DFT results

[PET-OMat-S (machine-learned potential)] Ni₄MoV (space group C2/m, no. 12), (100) facet, 8.4-Å-thick slab: E_surf = 2.34 J/m²
[DFT (LDA)] scandium monogermanide (space group Cmcm, no. 63), (110) facet, 11.1-Å-thick slab (remark: doubtful: it includes the strain energy of another functional's geometry): E_surf = 1.97 J/m²
[DFT-PBE] CuBaP (space group P6₃/mmc, no. 194), (112̄0) facet, 8.2-Å-thick slab (remark: doubtful: it includes the strain energy of another functional's geometry): E_surf = 0.75 J/m²
[MEAM (force field)] NiPt (space group R-3m), (11-20) surface, 8.0 Å film: E_surf = 2.10 J/m²
[DFT-PBE] rock-salt lead monoselenide (space group Fm3̄m, no. 225), (001) facet, 18.5-Å-thick slab (remark: doubtful: it includes the strain energy of another functional's geometry): E_surf = 0.17 J/m²
[DFT-PBEsol] orthorhombic MgSiN2 (space group Pna21), (010) surface, 16.2 Å film: E_surf = 2.13 J/m²
[DFT-PBEsol] Co2ZrSi2 (space group I4/mmm), (100) surface, 3.7 Å film: E_surf = 2.65 J/m²
[PET-OMat-S (machine-learned potential)] monoclinic hafnium(IV) oxide (space group P2₁/c, no. 14), (010) facet, 5.2-Å-thick slab: E_surf = 2.41 J/m²